Computed values

Compound	System	Theory	Result
tetragonal (P42/nmc) ZrO2 with Zn on 3.12% of the cation sites and compensating vacancies on 1.56% of the O sites	clamped to the polar phase's (111) plane at 0% biaxial strain, in its own lowest orientation, one quasi-random Zr31ZnO63 cell	r2SCAN+rVV10	effective coordination number of Zn 3.7; mean bond length of Zn 1.978 Å; effective coordination number of Zr 6.6; mean bond length of Zr 2.152 Å; effective coordination number of O 3.3; mean bond length of O 2.148 Å
planar-constrained hexagonal h-Zn0.67Mg0.33O doped with Ga on 12.5% of cation sites and charge-balanced by 6.25% cation vacancies	fully relaxed Zn23Mg16Ga6O48 supercell, one special quasi-random structure	r2SCAN+rVV10	effective coordination number of Zn 4.6; mean bond length of Zn 2.032 Å; effective coordination number of Mg 4.7; mean bond length of Mg 2.018 Å; effective coordination number of Ga 4.5; mean bond length of Ga 1.913 Å
Sr-substituted ZnO in the layered hexagonal phase, kept flat, with Sr at 16.7% cation-site occupancy	fully relaxed Zn40Sr8O48 supercell, one special quasi-random structure	r2SCAN+rVV10	effective coordination number of Zn 4.0; mean bond length of Zn 2.011 Å; effective coordination number of Sr 4.9; mean bond length of Sr 2.384 Å; effective coordination number of O 3.7; mean bond length of O 2.029 Å
rock salt ZnO with Be on 4.17% of the cation sites	stress-free, one quasi-random Zn46Be2O48 cell	r2SCAN+rVV10	effective coordination number of Zn 5.9; mean bond length of Zn 2.122 Å; effective coordination number of Be 3.0; mean bond length of Be 1.612 Å; effective coordination number of O 5.2; mean bond length of O 2.058 Å
wurtzite ZnO in which Na replaces 4.17% of the cations and 2.08% of the O sites are left vacant for charge compensation	fully relaxed Zn46Na2O47 supercell, one special quasi-random structure	r2SCAN+rVV10	effective coordination number of Zn 3.9; mean bond length of Zn 1.962 Å; effective coordination number of Na 3.5; mean bond length of Na 2.188 Å; effective coordination number of O 3.9; mean bond length of O 1.966 Å
hexagonal wurtzite Zn0.67Mg0.33O with 6.25% oxygen deficiency in the form of uncompensated vacancies	fully relaxed Zn32Mg16O45 supercell, one special quasi-random structure	r2SCAN+rVV10	effective coordination number of Zn 3.6; mean bond length of Zn 1.976 Å; effective coordination number of Mg 4.0; mean bond length of Mg 1.956 Å; effective coordination number of O 4.0; mean bond length of O 1.968 Å
wurtzite-type Zn0.67Mg0.33O containing Al at 4.17% of cation sites and charge-balancing cation vacancies at 2.08% of cation sites	fully relaxed Zn29Mg16Al2O48 supercell, one special quasi-random structure	r2SCAN+rVV10	effective coordination number of Zn 4.0; mean bond length of Zn 1.969 Å; effective coordination number of Mg 4.0; mean bond length of Mg 1.960 Å; effective coordination number of Al 4.0; mean bond length of Al 1.784 Å
Mg-substituted ZnO in the layered hexagonal phase, kept flat, with Mg at 41.7% cation-site occupancy	fully relaxed Zn28Mg20O48 supercell, one special quasi-random structure	r2SCAN+rVV10	effective coordination number of Zn 4.7; mean bond length of Zn 2.039 Å; effective coordination number of Mg 4.8; mean bond length of Mg 2.030 Å; effective coordination number of O 4.7; mean bond length of O 2.035 Å
planar layered-hexagonal ZnO, constrained flat	epitaxial constraint: wurtzite-phase (0001), biaxial strain +2%	r2SCAN+rVV10	effective coordination number of Zn 3.5; mean bond length of Zn 1.928 Å; effective coordination number of O 3.5; mean bond length of O 1.928 Å
wurtzite-phase ZnS	at the equilibrium lattice parameters	r2SCAN+rVV10	effective coordination number of Zn 4.0; mean bond length of Zn 2.326 Å; effective coordination number of S 4.0; mean bond length of S 2.326 Å
P42/nmc tetragonal ZrO2, Zn on 6.25% of cation sites, compensating O vacancies on 3.12% of O sites	fully relaxed Zr30Zn2O62 supercell, one special quasi-random structure	r2SCAN+rVV10	effective coordination number of Zn 3.9; mean bond length of Zn 2.003 Å; effective coordination number of Zr 6.6; mean bond length of Zr 2.150 Å; effective coordination number of O 3.4; mean bond length of O 2.145 Å
zinc- and hafnium-codoped wurtzite Al0.67Sc0.33N, with 4.17% and 4.17% of cation sites occupied, respectively	fully relaxed Al28Sc16Hf2Zn2N48 supercell, one special quasi-random structure	r2SCAN+rVV10	effective coordination number of Zn 4.0; mean bond length of Zn 2.040 Å; effective coordination number of N 3.8; mean bond length of N 1.959 Å
Ca-substituted ZnO in the zinc blende structure, with a Ca cation site fraction of 25%	fully relaxed Zn36Ca12O48 supercell, one special quasi-random structure	r2SCAN+rVV10	effective coordination number of Zn 4.0; mean bond length of Zn 1.978 Å; effective coordination number of Ca 4.0; mean bond length of Ca 2.206 Å; effective coordination number of O 3.7; mean bond length of O 2.010 Å
wurtzite ZnO doped with 33.3% Mg on the cation sites	film orientation (0001), +3% biaxial strain, Zn32Mg16O48 simulation cell, one quasi-random structure	r2SCAN+rVV10	effective coordination number of Zn 4.0; mean bond length of Zn 1.990 Å; effective coordination number of Mg 4.0; mean bond length of Mg 1.983 Å; effective coordination number of O 4.0; mean bond length of O 1.988 Å
(Na, Sc) co-doped layered hexagonal ZnO with 4.17% Na and 4.17% Sc on the cation sites, layers held flat	fully relaxed Zn44Na2Sc2O48 supercell, one special quasi-random structure	r2SCAN+rVV10	effective coordination number of Zn 4.4; mean bond length of Zn 2.026 Å; effective coordination number of Na 4.8; mean bond length of Na 2.213 Å; effective coordination number of Sc 4.8; mean bond length of Sc 2.047 Å
monoclinic (P21/c) ZrO2 with Zn on 3.12% of the cation sites and Mo on 3.12% of the cation sites	stress-free, one quasi-random Zr30ZnMoO64 cell	r2SCAN+rVV10	effective coordination number of Zn 5.6; mean bond length of Zn 2.131 Å; effective coordination number of Zr 6.7; mean bond length of Zr 2.139 Å; effective coordination number of Mo 5.9; mean bond length of Mo 1.956 Å